originally adsorbate-free NiSi(010) (space group setting Pnma, shortest cell edge b) after an uptake of 28.3 H atoms/nm², removal of one surface atom as SiH4(g), in-plane supercell area: 1.13 nm2 / r2SCAN+rVV10 (remark: not checked against measurements; a rebuilt layer, which a real surface needn't reach; an upper bound; the starting surface has a lower form) / lowest-energy removal cost among the sites examined, any ligands taken off the surface 1.16 eV
(0001) surface of AlN, three quarters of its topmost aluminum atoms capped by NH₂ and the remainder by NH₃, after exchanging 6.0 NH₂ per square nanometer for bromine, removal of one surface atom as AlBr3(g), in-plane supercell area: 1.00 nm2 / r2SCAN+rVV10 (remark: not checked against measurements; a rebuilt layer, which a real surface needn't reach; an upper bound; the polar slab has an unscreened field) / lowest-energy removal cost among the sites examined, any ligands taken off the surface 3.91 eV
OH-terminated β-Ga₂O₃(010) (5.8 terminal and 5.8 bridging groups per nm²) after exchange of 5.8 OH groups per nm² for bromine, removal of one surface atom as GaBr3(g), in-plane supercell area: 1.37 nm2 / RPBE//r2SCAN+rVV10 (remark: not checked against measurements; an upper bound) / lowest-energy removal cost among the sites examined, any ligands taken off the surface 0.72 eV
Si₀.₅Ge₀.₅(100)-(2×1) with one H per dimer atom, after I substitution of 0.8 H per nm², removal of one surface atom as GeI(g), in-plane supercell area: 1.23 nm2 / r2SCAN+rVV10 (remark: not checked against measurements; an upper bound; one random arrangement of the alloy) / lowest-energy removal cost among the sites examined, any ligands taken off the surface 5.36 eV
initially bare InP(110), after adsorbing 4.1 H per nm², removal of one surface atom as InH3(g), 1.47 nm² cell / r2SCAN+rVV10 (remark: not checked against measurements; an upper bound) / lowest-energy removal cost among the sites examined, any ligands taken off the surface 5.67 eV
Si(111), with one Cl on each top Si atom, after replacing 2.6 Cl per nm² by F, removal of one surface atom as SiF2(g), 1.15 nm² cell / r2SCAN+rVV10 (remark: not checked against measurements; an upper bound) / lowest-energy removal cost among the sites examined, any ligands taken off the surface 5.70 eV
initially bare (100) surface of MgO after replacing 2.8 O per nm² with 2 F each, removal of one surface atom as MgF2(g), in-plane supercell area: 1.41 nm2 / RPBE//r2SCAN+rVV10 (remark: not checked against measurements; a rebuilt layer, which a real surface needn't reach; an upper bound) / lowest-energy removal cost among the sites examined, any ligands taken off the surface 3.86 eV
initially bare CoSi2(111), ending in a Si-Co-Si trilayer, after adsorbing 24.6 H per nm², removal of one surface atom as SiH4(g), in-plane supercell area: 1.10 nm2 / rev-vdW-DF2//r2SCAN+rVV10 (remark: not checked against measurements; a rebuilt layer, which a real surface needn't reach; an upper bound) / lowest-energy removal cost among the sites examined, any ligands taken off the surface -0.18 eV
initially clean monoclinic ZrO₂(1̄11) with 6.8 HBr per nm² adsorbed, removal of one surface atom as H2O(g), in-plane supercell area: 1.33 nm2 / rev-vdW-DF2//r2SCAN+rVV10 (remark: not checked against measurements; a rebuilt layer, which a real surface needn't reach; an upper bound) / lowest-energy removal cost among the sites examined, any ligands taken off the surface 0.99 eV
initially bare Ir(111), after adsorbing 5.2 Cl per nm², removal of one surface atom as Ir(g), 0.76 nm² cell / RPBE//r2SCAN+rVV10 (remark: not checked against measurements; an upper bound) / lowest-energy removal cost among the sites examined, any ligands taken off the surface 6.65 eV
initially unpassivated copper (110) surface with fluorine adsorbed to an areal density of 22.3 atoms/nm², removal of one surface atom as Cu(g), in-plane supercell area: 0.72 nm2 / r2SCAN+rVV10 (remark: not checked against measurements; a rebuilt layer, which a real surface needn't reach; an upper bound) / lowest-energy removal cost among the sites examined, any ligands taken off the surface 4.22 eV
hydroxylated bixbyite In2O3(111), with 3.4 bridging OH per nm², after replacing 3.4 OH per nm² by F, removal of one surface atom as InF3(g), 1.78 nm² cell / HSE06//r2SCAN+rVV10 (remark: not checked against measurements; an upper bound) / lowest-energy removal cost among the sites examined, any ligands taken off the surface 6.40 eV
germanium (100) surface, initially bare with p(2×2) buckled dimers, with 4.7 × 10¹⁴ F atoms/cm² adsorbed, removal of one surface atom as GeF(g), in-plane supercell area: 1.28 nm2 / HSE06//r2SCAN+rVV10 (remark: not checked against measurements; an upper bound) / lowest-energy removal cost among the sites examined, any ligands taken off the surface 4.27 eV
GaN(0001), with OH on three in four of the top Ga atoms and H2O on the rest, after adsorbing 7.6 HF per nm², removal of one surface atom as GaF3(g), 1.05 nm² cell / r2SCAN+rVV10 (remark: not checked against measurements; a rebuilt layer, which a real surface needn't reach; an upper bound; the polar slab has an unscreened field; the starting surface has a lower form) / lowest-energy removal cost among the sites examined, any ligands taken off the surface 3.45 eV
rearranged form of bare monoclinic HfO2(001), after adsorbing 8.5 HCl per nm², removal of one surface atom as H2O(g), 1.05 nm² cell / r2SCAN+rVV10 (remark: not checked against measurements; a rebuilt layer, which a real surface needn't reach; an upper bound) / lowest-energy removal cost among the sites examined, any ligands taken off the surface 2.44 eV
initially bare cubic TaN(100), after replacing 7.8 N per nm² by O, removal of one surface atom as Ta(g), 0.77 nm² cell / rev-vdW-DF2//r2SCAN+rVV10 (remark: not checked against measurements; a rebuilt layer, which a real surface needn't reach; an upper bound; the starting surface has a lower form) / lowest-energy removal cost among the sites examined, any ligands taken off the surface 12.00 eV
1L MoS₂, adsorbed hydrogen at an areal density of 5.7 atoms/nm², removal of one surface atom as H2S(g), in-plane supercell area: 1.40 nm2 / RPBE//r2SCAN+rVV10 (remark: not checked against measurements; an upper bound; this coverage is unstable against its neighbours, or a lower structure was missed) / lowest-energy removal cost among the sites examined, any ligands taken off the surface -2.59 eV
hydroxylated wurtzite ZnO(0001) with 5.6 bridging OH per nm², plus 0.9 HCl per nm² adsorbed on it, removal of one surface atom as H2O(g), in-plane supercell area: 1.08 nm2 / RPBE//r2SCAN+rVV10 (remark: not checked against measurements; a rebuilt layer, which a real surface needn't reach; an upper bound; the polar slab has an unscreened field) / lowest-energy removal cost among the sites examined, any ligands taken off the surface 0.83 eV
O-covered RuAl(110) at a coverage of 23.9 O atoms/nm², starting from the clean surface, removal of one surface atom as AlO(g), in-plane supercell area: 1.00 nm2 / r2SCAN+rVV10 (remark: not checked against measurements; a rebuilt layer, which a real surface needn't reach; an upper bound; r2SCAN+rVV10's magnetism here may be an artefact) / lowest-energy removal cost among the sites examined, any ligands taken off the surface 7.71 eV
hydroxylated anatase TiO₂(001) surface bearing 4.7 terminal OH/nm², after 4.7 OH/nm² were substituted by Br, removal of one surface atom as TiBr4(g), in-plane supercell area: 1.28 nm2 / r2SCAN+rVV10 (remark: not checked against measurements; an upper bound) / lowest-energy removal cost among the sites examined, any ligands taken off the surface 6.36 eV
Ru(0001) surface with a (2×2) quarter-monolayer oxygen overlayer at hcp sites and 15.9 subsequently adsorbed fluorine atoms per nm², removal of one surface atom as RuO2F2(g), in-plane supercell area: 1.01 nm2 / rev-vdW-DF2//r2SCAN+rVV10 (remark: not checked against measurements; a rebuilt layer, which a real surface needn't reach; an upper bound) / lowest-energy removal cost among the sites examined, any ligands taken off the surface 2.85 eV
HCl/a-Al₂O₃ (coverage 9.9 nm⁻², clean starting surface), removal of one surface atom as H2O(g), in-plane supercell area: 1.11 nm2 / rev-vdW-DF2//r2SCAN+rVV10 (remark: not checked against measurements; a rebuilt layer, which a real surface needn't reach; an upper bound; one patch of a glass that a learned potential made) / lowest-energy removal cost among the sites examined, any ligands taken off the surface 1.08 eV
(111) surface of cubic bixbyite Y₂O₃, initially clean, following adsorption of 4.6 HF nm⁻², removal of one surface atom as YF3(g), in-plane supercell area: 1.94 nm2 / r2SCAN+rVV10 (remark: not checked against measurements; a rebuilt layer, which a real surface needn't reach; an upper bound) / lowest-energy removal cost among the sites examined, any ligands taken off the surface 7.40 eV
initially bare W(110), after adsorbing 1.2 O per nm², removal of one surface atom as W(g), 0.85 nm² cell / rev-vdW-DF2//r2SCAN+rVV10 (remark: not checked against measurements; an upper bound) / lowest-energy removal cost among the sites examined, any ligands taken off the surface 9.94 eV